Computed values

Calculations on a neutral zinc-site vacancy (VZn) (next to 4 S) in HgZnSSe (R3m, no. 160) (48-atom cell, chemical potentials of the pure elements) with r²SCAN (remark: doubtful: it includes the strain energy of another functional's geometry) yield an energy of formation of 3.49 eV.

Calculations on the AuAlTe2(11-20) surface (R3m, no. 160) (thickness t = 4.5 Å) with vdW-DF-cx yield a VBM depth below vacuum of 5.33 eV.

Calculations on NaLiNb2O6 (R3) with GGA-PBEsol yield a static dielectric constant of 19.1.

With r²SCAN, we obtain for the CsCl-type TiCo(110) surface (thickness t = 6.3 Å) (remark: doubtful) an electronic density of states near the Fermi level (within about 0.2 eV) of 0.633 states/eV per atom, a spin polarisation near the Fermi level of 0.13 % and a maximum local spin moment of 1.303 μB.